Simulation summary

the reaction ZrI3* → ZrI2* + I* on Si-terminated ZrSi2(021) (axes c < a < b) | r²SCAN+rVV10//rev-vdW-DF2 (remark: the same calculation in rev-vdW-DF2 missed its lab check) | activation barrier from the adsorbed reactant: 0.50 eV
Cu2O (Pn-3m), C on O's site | r²SCAN with HSE06 band edges (remark: spin-orbit coupling matters here, and is left out; a charge may not be stable; the carriers probably lie mostly on the host's atoms) | transition level above valence band (+2/+1): 0.38 eV | transition level below conduction band (+2/+1): 1.66 eV | transition level above valence band (+1/0): 0.53 eV | transition level below conduction band (+1/0): 1.51 eV | transition level above valence band (-1/-2): 1.94 eV | transition level below conduction band (-1/-2): 0.09 eV
the aqueous reaction H3PO4 + Nb(O)(OH)2(NHNb(O)(OH)2) → P(O)(OH)2(ONb(O)(OH)2) + Nb(O)(OH)2(NH2), undissociated molecules at 1 mol/L in pure water, no explicit solvent | ωB97M-V/C-PCM//B3LYP-D4 (remark: checked against only a few measurements) | Gibbs energy of reaction at 25 °C: -50.2 kJ/mol
4H-CSi, Pᵢ diffusion, path: the lowest for long-range travel within one plane, charge +3 | r2SCAN meta-GGA (remark: a rival form or path lies close; not checked against measurements) | migration barrier at a hydrostatic volume change of -1.5%: 1.249 eV | migration barrier at a hydrostatic volume change of +1.5%: 1.724 eV | migration barrier at -2% biaxial strain in the (001) plane: 0.936 eV | migration barrier at +2% biaxial strain in the (001) plane: 2.050 eV | migration barrier at -1% strain under uniaxial stress along [100] in the most favourable orientation: 1.393 eV | migration barrier at +1% strain under uniaxial stress along [100] in the most favourable orientation: 1.625 eV
amorphous indium-gallium oxide (1:5 In:Ga), Ga atom (neighbours O at 1.91, 1.92, 2.02, 2.09 and 2.25 Å; H at 1.66 Å; nearest metal Ga at 3.02 Å; 1.66 Å from the defect) at interstitial H (charge -1; as H on metal; nearest metals Ga at 1.7 Å, In at 2.3 Å, Ga at 2.5 Å, In at 2.8 Å and In at 3.1 Å) | HSE06 on r²SCAN geometries (remark: such values missed their lab check; a learned potential made the glass; usually not the lowest form at this charge) | quadrupole coupling C_Q of ⁷¹Ga: 30.7 MHz | field-gradient asymmetry η: 0.59
single-layer α-In₂Se₃, biaxial strain ε = -4%, uniform polarization switching, fixed cell | DFT (PBEsol) (remark: not checked against measurements; rough) | barrier out of a deeper well on the path: 115 meV per 5-atom cell
AlN, interstitial hydrogen complexed with interstitial hydrogen (Hᵢ–Hᵢ), charge 0, C3v symmetry, local vibrational mode: the highest of 3, mainly a stretch of H-H | r2SCAN meta-GGA | isotope shift of the harmonic wavenumber (D in place of H at both of the defect's H): -1254.0 cm-1 | harmonic H/D wavenumber ratio (D in place of H at both of the defect's H): 1.414
MeNH2 adsorbed on bare Ge(100), with buckled dimers (p(2×2)), 0.78 intact molecules per nm² | r²SCAN+rVV10 | net Bader charge on the adsorbate: 0.14 e | vacuum level shift on adsorption: -0.79 eV